| Compound | Symmetry | Case | Functional | Remark | Result |
|---|---|---|---|---|---|
| CuUO$_2$Cl$_4$ | P-1 | - | r2SCAN meta-GGA | the magnetic order is undecided | net magnetic moment μ 0.12 μ_B/atom |
| ordered Ge$_{0.1}$Si$_{0.9}$ | R3m | - | DD-r²SCANH with spin-orbit coupling | - | DD-r²SCANH E$_g$(min. direct) − E$_g$(fundamental) 1.20 eV |
| Na$_2$ZrSnTe$_4$ | P2/c | - | r²SCAN+rVV10 | - | ΔE$_f$ -0.92 eV per atom |
| InGe$_3$Te$_4$ | R-3m | - | r2SCAN meta-GGA | - | ΔE$_f$ -0.09 eV per atom |
| ZnInSnN3 | C222 | - | r²SCAN+rVV10 | - | net magnetic moment μ 0.00 μ_B/atom |
| BiAsS$_3$ | P2$_1$/c | - | r²SCAN+D4 | - | ΔE$_f$ -0.27 eV per atom |
| (201)-oriented Ta$_3$GaGe$_5$ surface | C2 | slab: large | r2SCAN meta-GGA | - | hydrogen adsorption energy calculated with the r²SCAN functional -0.42 eV; nitrogen adsorption energy calculated with the r²SCAN functional -1.13 eV; r2SCAN adsorption energy of H relative to that of N 0.71 eV |
| LiBTeO5 | P-1 | - | r2SCAN meta-GGA | - | net magnetic moment μ 0.00 μ_B/atom |